Computed values

DFT-r2SCAN run on Zn2AlO2N [Cmc21, orthorhombic] finished: Zn phonon band center = 183 cm^-1, Al phonon band center = 449 cm^-1, O phonon band center = 459 cm^-1, N phonon band center = 613 cm^-1
DFT-r2SCAN run on morinite (NaCa2Al2(PO4)2(OH)F4·2H2O) finished: F phonon band center = 327 cm^-1
r²SCAN+rVV10 run on Tl3Ca2USe6 [C2/m, monoclinic] finished: Tl phonon band center = 43 cm^-1, Ca phonon band center = 175 cm^-1, U phonon band center = 113 cm^-1, Se phonon band center = 123 cm^-1
DFT-r2SCAN run on K2Sn2Si2O7 [P-3m1, trigonal] finished: K phonon band center = 126 cm^-1, Sn phonon band center = 144 cm^-1, Si phonon band center = 584 cm^-1, O phonon band center = 471 cm^-1
DFT-r2SCAN run on Ba3Ru2O9 [R-3c, rhombohedral] finished: average phonon wavenumber = 292 cm^-1, ΘD from the first moment of the phonon DOS = 560 K, largest phonon band gap = 58 cm^-1, zero-point energy = 54.3 meV per atom, specific heat capacity at constant volume cV (T = 298 K) = 0.378 J/g·K
r²SCAN+rVV10 run on scandium(III) telluride (Sc2Te3) [P-31c, trigonal] finished: Sc phonon band center = 186 cm^-1, Te phonon band center = 102 cm^-1
DFT-r2SCAN run on KNaTiO3 [C2/c] finished: K phonon band center = 120 cm^-1, Na phonon band center = 230 cm^-1, Ti phonon band center = 356 cm^-1, O phonon band center = 407 cm^-1
r²SCAN+rVV10 run on KAg2IrCl6 [R-3, rhombohedral] finished: K phonon band center = 111 cm^-1, Ag phonon band center = 68 cm^-1, Ir phonon band center = 148 cm^-1, Cl phonon band center = 191 cm^-1
DFT-r2SCAN run on Ba2PtZrO6 [Fm-3m, cubic] finished: Ba phonon band center = 110 cm^-1, Pt phonon band center = 202 cm^-1, Zr phonon band center = 235 cm^-1, O phonon band center = 409 cm^-1
r²SCAN+rVV10 run on Ag2HgSnSe2S2 [C2, monoclinic] finished: average phonon wavenumber = 138 cm^-1, ΘD from the first moment of the phonon DOS = 265 K, largest phonon band gap = 60 cm^-1, zero-point energy = 25.7 meV per atom, specific heat capacity at constant volume cV (T = 298 K) = 0.250 J/g·K
DFT-r2SCAN run on MgHfN2 [I41/amd, tetragonal] finished: Mg phonon band center = 303 cm^-1, Hf phonon band center = 153 cm^-1, N phonon band center = 505 cm^-1
DFT-r2SCAN run on Ca3AlP3 [Pnma, orthorhombic] finished: Ca phonon band center = 177 cm^-1, Al phonon band center = 287 cm^-1, P phonon band center = 241 cm^-1
DFT-r2SCAN run on antiperovskite Ti3InC [Pm-3m, cubic] finished: Ti phonon band center = 232 cm^-1, In phonon band center = 133 cm^-1, C phonon band center = 569 cm^-1
r²SCAN+rVV10 run on gallium(III) sulfide (Ga2S3) [Cm, monoclinic] finished: Ga phonon band center = 182 cm^-1, S phonon band center = 264 cm^-1
DFT-r2SCAN run on SrCaZn2F8 [I-4, tetragonal] finished: Sr phonon band center = 155 cm^-1, Ca phonon band center = 223 cm^-1, Zn phonon band center = 183 cm^-1, F phonon band center = 272 cm^-1
DFT-r2SCAN run on BaPbSi2O6 [Cmcm, orthorhombic] finished: Ba phonon band center = 94 cm^-1, Pb phonon band center = 92 cm^-1, Si phonon band center = 594 cm^-1, O phonon band center = 467 cm^-1
DFT-r2SCAN run on Zr2Pt2GaBi [I-42d, tetragonal] finished: Zr phonon band center = 180 cm^-1, Pt phonon band center = 116 cm^-1, Ga phonon band center = 156 cm^-1, Bi phonon band center = 112 cm^-1
r²SCAN+rVV10 run on MgHgSe2 [P21/m] finished: Mg phonon band center = 200 cm^-1, Hg phonon band center = 68 cm^-1, Se phonon band center = 138 cm^-1
DFT-r2SCAN run on Ti2GeSi3 [Pmmn] finished: Ti phonon band center = 261 cm^-1, Ge phonon band center = 188 cm^-1, Si phonon band center = 293 cm^-1
r²SCAN+rVV10 run on CsTbCdSe3 [Cmcm, orthorhombic] finished: Cs phonon band center = 55 cm^-1, Tb phonon band center = 96 cm^-1, Cd phonon band center = 110 cm^-1, Se phonon band center = 135 cm^-1
r²SCAN+rVV10 run on hafnium pentatelluride (HfTe5) [Cmcm, orthorhombic] finished: Hf phonon band center = 120 cm^-1, Te phonon band center = 101 cm^-1
DFT-r2SCAN run on Bi2MgPtO6 [P21/c, monoclinic] finished: Bi phonon band center = 103 cm^-1, Mg phonon band center = 304 cm^-1, Pt phonon band center = 199 cm^-1, O phonon band center = 410 cm^-1
r²SCAN+U run on Ba3Fe2NbO9 [P-3m1] finished: average phonon wavenumber = 281 cm^-1, ΘD from the first moment of the phonon DOS = 539 K, largest phonon band gap = 150 cm^-1, zero-point energy = 52.3 meV per atom, specific heat capacity at constant volume cV (T = 298 K) = 0.414 J/g·K
r²SCAN+U run on BiFeSbO6 [P-3, trigonal] finished: Bi phonon band center = 116 cm^-1, Fe phonon band center = 253 cm^-1, Sb phonon band center = 230 cm^-1, O phonon band center = 425 cm^-1